1. α-cristobalite SiO2(101) with 4.9 single silanols per nm², Cl atom (in Cl3H2Hf2O3; bonded to Hf; accepting an H bond from O; one of 3 alike) of the adsorbed product of the step Hf-O-H* + HfCl4 → Hf-O-HfCl3* + HCl (earlier: HfCl4 binds at O-H and loses Cl as HCl, then H2O replaces the grafted group's Cl with OH, releasing HCl (three times)), coverage 0.61 per nm²: HSE06 ΔSCF on r2SCAN+rVV10 geometries (remark: not checked against measurements; the product may have lower forms) Cl 2p3/2 core-level shift with respect to Hf-bound Cl in gaseous HfCl4 -1.43 eV
2. dissociation of ZrHCl2⁻ into ZrHCl⁻ and Cl in the gas phase: ωB97M-V//ωB97X-D3(BJ) (remark: not checked against measurements; a ground state's spin is unsure) 0 K dissociation energy 5.53 eV
3. a free-standing (100) film of 6 cation layers cut from monoclinic (P21/c) ZrO2, with 1 × (O replaced by 2 Cl) on each face per 28 Å² cell: one-shot HSE06 on r2SCAN+rVV10 orbitals and geometries (remark: this method missed its lab check; the k-mesh can miss a band edge) IP (bulk VBM, average of both sides) 9.64 eV
4. clean copper (111) surface, inhibitor layer of 1,3-dimethylimidazol-2-ylidene (bound by IMe → C5H7N2* + ½ H2), simulation cell cross-section 1.48 nm²: optB88-vdW//r2SCAN+rVV10 (remark: r2SCAN+rVV10 missed its lab check on layers' densities and losses) incremental reaction energy per molecule from 0 to 0.7 molecules per nm² -1.02 eV, incremental reaction energy per molecule from 0.7 to 1.3 molecules per nm² -0.97 eV, incremental reaction energy per molecule from 1.3 to 2 molecules per nm² -0.89 eV, incremental reaction energy per molecule from 2 to 2.7 molecules per nm² -0.81 eV, incremental reaction energy per molecule from 2.7 to 3.4 molecules per nm² -0.37 eV, incremental reaction energy per molecule from 3.4 to 4 molecules per nm² -0.11 eV